Calculated properties

Sr3CaGa8(SeO3)16 (space group P1) by hybrid DFT (HSE06) → heat of formation -1.38 eV per atom